DFT results

With r²SCAN with spin–orbit coupling, we obtain for monoclinic C$_{2}$H$_{9}$Cl$_{2}$N$_{5}$ (P2$_{1}$/c) a valence spin splitting of 0.00 meV, a valence spin splitting coefficient α of 0.00 eV Å, a conduction spin splitting of 0.00 meV and a conduction spin splitting coefficient α of 0.00 eV Å.
With r²SCAN with spin–orbit coupling, we obtain for rhombohedral Cd2 La3 O14 Sb3 (R$\bar{3}$m) a valence spin splitting of 0.00 meV, a valence spin splitting coefficient α of 0.00 eV Å, a conduction spin splitting of 0.00 meV and a conduction spin splitting coefficient α of 0.00 eV Å.
Calculations on monoclinic C$_{12}$H$_{18}$N$_{4}$O$_{2}$ (C2/c) with r²SCAN with spin–orbit coupling yield a valence spin splitting of 0.00 meV, a valence spin splitting coefficient α of 0.00 eV Å, a conduction spin splitting of 0.00 meV and a conduction spin splitting coefficient α of 0.00 eV Å.
Calculations on KYP2Se6 (P212121) with r²SCAN with spin–orbit coupling yield a valence spin splitting of 20 meV, a conduction spin splitting of 0.00 meV and a conduction spin splitting coefficient α of 0.05 eV Å.
Calculations on triclinic C$_{6}$H$_{12}$N$_{2}$O$_{4}$Pd (P$\bar{1}$) with r²SCAN with spin–orbit coupling yield a valence spin splitting of 0.00 meV, a valence spin splitting coefficient α of 0.00 eV Å, a conduction spin splitting of 0.00 meV and a conduction spin splitting coefficient α of 0.00 eV Å.
With r²SCAN with spin–orbit coupling, we obtain for ZnGa2Te2S2 (C2) a valence spin splitting of 12 meV, a valence spin splitting coefficient α of 0.20 eV Å, a conduction spin splitting of 0.00 meV and a conduction spin splitting coefficient α of 0.22 eV Å.
Calculations on orthorhombic Cs2 Te5 (Cmcm) with r²SCAN with spin–orbit coupling yield a valence spin splitting of 0.00 meV, a valence spin splitting coefficient α of 0.00 eV Å, a conduction spin splitting of 0.00 meV and a conduction spin splitting coefficient α of 0.00 eV Å.
With r²SCAN with spin–orbit coupling, we obtain for Bi2S3 (R-3c) a valence spin splitting of 0.00 meV, a valence spin splitting coefficient α of 0.00 eV Å, a conduction spin splitting of 0.00 meV and a conduction spin splitting coefficient α of 0.00 eV Å.